Computed values

| compound | space group | system | method | remark | result |
|---|---|---|---|---|---|
| ruthenium | P63/mmc, hexagonal | interstitial S (S(i)) diffusion | r2SCAN | not checked against measurements; the small cell strains the interstitial, raising its energy; the small cell strains the saddle, raising its energy | diffusion barrier in the (001) plane without zero-point correction 0.90 eV; (001) in-plane migration barrier with zero-point correction 0.88 eV |
| niobium trialuminide | I4/mmm, tetragonal | interstitial P (P(i)) diffusion | PBEsol on rescaled r²SCAN geometries | not checked against measurements | diffusion barrier in the (001) plane without zero-point correction 0.64 eV; diffusion barrier in the (001) plane with r2SCAN zero-point correction 0.61 eV |
| tantalum disilicide | P6222, hexagonal | interstitial Cl (Cl(i)) diffusion | r²SCAN+rVV10 on rescaled r²SCAN geometries | not checked against measurements | diffusion barrier in the (001) plane without zero-point correction 0.82 eV; diffusion barrier in the (001) plane with r2SCAN zero-point correction 0.82 eV |